{"formula": "PbAl2SnO6", "sg": "Amm2, no. 38", "xc": "DFT (PBEsol)", "ΔEf [eV per atom]": -2.15}
{"formula": "CaAgAsS4", "sg": "I-4, no. 82", "xc": "DFT (PBEsol)", "ΔEf [eV per atom]": -0.58}
{"formula": "Zr2PdMn3Al2", "sg": "P3m1, no. 156", "case": "ferromagnetic order", "xc": "hybrid DFT (HSE06)", "ΔEf [eV per atom]": -0.28}
{"formula": "Co2Pt", "sg": "P-3m1, no. 164", "xc": "DFT (LDA)", "remark": "doubtful: it includes the strain energy of another functional's geometry", "ΔEf [eV per atom]": 0.04}
{"formula": "Mn2IrCo2CuAl2", "sg": "I222, no. 23", "xc": "DFT (PBEsol)", "ΔEf [eV per atom]": -0.33}
{"formula": "ScHf2N3", "sg": "P-3m1", "xc": "DFT (r2SCAN)", "ΔEf [eV per atom]": -2.04}
{"formula": "ordered AlAs0.25Sb0.75", "sg": "R3m, no. 160", "xc": "DFT (r2SCAN)", "ΔEf [eV per atom]": -0.32}
{"formula": "In4NP2Sb", "sg": "P3m1", "case": "P3m1 order with 30% unlike pairs", "xc": "DFT (r2SCAN)", "ΔEf [eV per atom]": -0.07}
{"formula": "ordered Zr3Ga0.5Al0.5", "sg": "P-6m2, no. 187", "xc": "DFT (r2SCAN)", "ΔEf [eV per atom]": -0.32}
{"formula": "sulvanite NbCu3Te4", "sg": "P-43m, no. 215", "xc": "DFT (PBEsol)", "ΔEf [eV per atom]": -0.22}
{"formula": "potassium hexafluororhenate(IV)", "sg": "P-3m1, no. 164", "xc": "DFT (r2SCAN)", "ΔEf [eV per atom]": -2.75}
{"formula": "Hf4Pd3Au", "sg": "Pm", "xc": "DFT (r2SCAN)", "ΔEf [eV per atom]": -0.63}
{"formula": "YCuZnGa2", "sg": "I4mm, no. 107", "xc": "DFT (LDA)", "remark": "doubtful: it includes the strain energy of another functional's geometry", "ΔEf [eV per atom]": -0.48}
{"formula": "Ca2HfBiO6", "sg": "R3, no. 146", "xc": "MS0", "remark": "doubtful: it includes the strain energy of another functional's geometry", "ΔEf [eV per atom]": -2.71}
{"formula": "Sr4Tl2Ge2BiAs", "sg": "Pm", "xc": "DFT (r2SCAN)", "remark": "doubtful: it includes the strain energy of another functional's geometry", "ΔEf [eV per atom]": -0.67}
{"formula": "V3NiO8", "sg": "Cm, no. 8", "xc": "DFT (r2SCAN)", "ΔEf [eV per atom]": -2.29}
{"formula": "SrLaRu2Ge2", "sg": "P4mm, no. 99", "xc": "r²SCAN+SOC", "remark": "doubtful: it includes the strain energy of another functional's geometry", "ΔEf [eV per atom]": -0.63}
{"formula": "Ca2MoAgO6", "sg": "C2/m, no. 12", "xc": "DFT (PBEsol)", "ΔEf [eV per atom]": -2.14}
{"formula": "Bi3Se2S2", "sg": "C2/m, no. 12", "xc": "DFT (PBEsol)", "ΔEf [eV per atom]": -0.27}
{"formula": "ZrWCrC", "sg": "P-6m2, no. 187", "xc": "RPA@PBEsol", "remark": "doubtful: it includes the strain energy of another functional's geometry", "ΔEf [eV per atom]": 0.04}
{"formula": "CaCe2O4", "sg": "Fd-3m", "xc": "BEEF-vdW", "ΔEf [eV per atom]": -3.26}
{"formula": "SrAuSn2", "sg": "Cmcm, no. 63", "xc": "SevenNet-0 (machine-learned potential)", "ΔEf [eV per atom]": -0.58}
{"formula": "ordered HgSe0.25S0.75", "sg": "Cmmm, no. 65", "xc": "DFT (PBEsol)", "ΔEf [eV per atom]": -0.06}
{"formula": "CaMgPb2P4", "sg": "Ama2, no. 40", "xc": "AM05", "remark": "doubtful: it includes the strain energy of another functional's geometry", "ΔEf [eV per atom]": -0.06}